Formula; Space group; Functional; Result
As1 Ca2 N1 Ni1; P4/mmm, tetragonal; r²SCAN; "Ni 3d orbital occupancy per atom 8.6; E_F-referenced center of mass of the occupied Ni 3d partial DOS -2.07 eV; As 4s orbital occupancy per atom 1.8; E_F-referenced center of mass of the occupied As 4s partial DOS -10.22 eV; As 4p orbital occupancy per atom 4.6; E_F-referenced center of mass of the occupied As 4p partial DOS -2.06 eV"
Cu2 Te3 Ti1; C2/m, monoclinic; r²SCAN; "C11 91.6 GPa; C12 27.5 GPa; C13 18.6 GPa; C22 97.8 GPa; C23 32.7 GPa; C33 81.8 GPa"
Al1 Ca2 Pt2 Zn1; Ibam, orthorhombic; r²SCAN; calculated band-gap energy 0.00 eV
Co2 Rh1 Ta2; P4/mbm, tetragonal; r²SCAN; "Ta 5d orbital occupancy per atom 4.0; E_F-referenced center of mass of the occupied Ta 5d partial DOS -2.88 eV; Co 3d orbital occupancy per atom 7.9; E_F-referenced center of mass of the occupied Co 3d partial DOS -2.17 eV; Rh 4d orbital occupancy per atom 8.2; E_F-referenced center of mass of the occupied Rh 4d partial DOS -2.56 eV"
Ta3AsS3; P63/m; r²SCAN; "ε_2^inter(3 eV) 9.2; ε_2^inter(5 eV) 8.7"
CmO2; Fm-3m, cubic; r²SCAN; "ε_2^inter(0.5 eV) 13; ε_2^inter(0.75 eV) 3.5; ε_2^inter(1 eV) 4.3; ε_2^inter(1.25 eV) 1.6; ε_2^inter(1.5 eV) 0.65; ε_2^inter(2 eV) 3.2"
FrScF4; Cmcm; r²SCAN; "hole effective mass along a 4.1 mₑ; hole effective mass along c 6.1 mₑ; effective mass of holes in the b direction 8.7 mₑ"
Ir1 Mg1 Pt1 Zr1; I-4m2, tetragonal; r²SCAN; density of electronic states at ε_F 0.25 per eV per atom
K6Br2Cl3F; C2/m; r2SCAN+rVV10; "electron m* at 21° relative to the a–b plane normal 0.45 mₑ; electron effective mass along b 0.47 mₑ; conduction-band effective mass along the [10−1] axis 0.47 mₑ"
Fe2 Pd6 Ti1; Fmmm, orthorhombic; r²SCAN; "maximum ρλ over the transport axes 16.7 ×10⁻¹⁶ Ω m²; transport spin polarization 12 %"
Br2 S1 Sr2; P-3m1, trigonal; r2SCAN+rVV10 shifted to the HSE06 gap; "photon energy hν at the 1 per micron onset of direct absorption 5.00 eV; calculated absorption threshold measured from the band-gap energy 0.45 eV; photon energy hν at the 10 per micron onset of direct absorption 5.14 eV; α at 589 nm (direct transitions only) 0.00 per μm; maximum theoretical PV efficiency for a 0.5-micrometer-thick absorber (direct absorption only) 0.0 %"
Bi1 C2 Hf4 P1; P-6m2, hexagonal; r²SCAN; "width of the hyperbolic frequency range 0.00 eV; ⟨ε_2^inter⟩ (800–2500 nm) 38"
Cu1 In1 Sc1 Y1; F-43m, cubic; r²SCAN; "minimum Sc–Cu interatomic distance 3.06 angstrom; minimum Y–Cu interatomic distance 3.06 angstrom; minimum Y–In interatomic distance 3.06 angstrom"
Na4Ge2S5; P-1; r2SCAN shifted to the HSE06 gap; "long-wavelength limit of the optical refractive index n_∞ 2.14; high-frequency dielectric constant 4.59; refractive index n (λ = 589 nm) 2.25; optical birefringence (λ → ∞) 0.113; birefringence value (Δn) at λ = 589 nm 0.116; reciprocal dispersive power 14"
Cs2 O12 Po3 Ti1; R-3m, rhombohedral; r²SCAN; "conduction-band density-of-states effective mass 0.45 mₑ; conduction-band effective DOS at 300 K 7.6e+18 cm⁻³; energy separation between the two lowest conduction bands 2.16 eV; m_h 5.0 mₑ; valence-band density-of-states effective mass 10 mₑ; effective valence band density of states (300 K) 8.1e+20 cm⁻³"
C11H6O3; C2/c, monoclinic; r2SCAN+rVV10; calculated band-gap energy 2.92 eV
F4 La2 S1; P42/mnm, tetragonal; HSE; calculated band-gap energy 5.17 eV
RbFe3(SeO4)2(OH)6; R-3m; r2SCAN+U; conduction-band effective mass 7.20 mₑ
Fe4 Ni1 Rh1; C2/m, monoclinic; r²SCAN; density of electronic states at ε_F 0.80 per eV per atom
Cu4ZrTe4; I-42m; r2SCAN+rVV10; "mean Bader atomic volume of copper 16.7 Å3; mean Bader atomic volume of zirconium 15.2 Å3; mean Bader atomic volume of tellurium 34.4 Å3"
Gd2Co2I; P-6m2; r²SCAN; "mean atoms-in-molecules (AIM) charge on Gd 1.43 e; mean atoms-in-molecules (AIM) charge on Co -1.00 e; mean atoms-in-molecules (AIM) charge on I -0.86 e"
Bi1 O3 Sb1; Pnnm, orthorhombic; r2SCAN+rVV10; "Bi 6s orbital occupancy per atom 1.6; barycentre of the filled part of the Bi 6s band referenced to the valence band edge E_v -8.26 eV; Bi 6p orbital occupancy per atom 1.5; barycentre of the filled part of the Bi 6p band referenced to the valence band edge E_v -3.36 eV; Sb 5s orbital occupancy per atom 1.5; barycentre of the filled part of the Sb 5s band referenced to the valence band edge E_v -5.77 eV"
RhIr4; R-3m; r²SCAN; "ε′(633 nm) -25; absorptive part ε_2 of the complex permittivity for 633 nm light 38"
Br2 Cd1 Cl2 Na2; Cmmm, orthorhombic; r2SCAN with spin–orbit coupling; "valence-band spin splitting 0.00 meV; valence-band spin-splitting coefficient α 0.00 eV Å; spin splitting Δ_CB 0.00 meV; spin-splitting parameter α of the conduction band 0.00 eV Å"